| compound | system | method | remark | band composition (share of the assigned motion) [%] |
|---|---|---|---|---|
| α-cristobalite SiO2(101) surface with 4.9 single silanol groups per nm² | band of the rock of CH3 bonded to Si (2 modes per cell) at the reacting site after the step O-H* + SiMe2(NMe2)2 → O-SiMe(NMe2)2* + CH4, 1.6 nm² cell | r2SCAN+rVV10 | the product may have lower forms | 56 |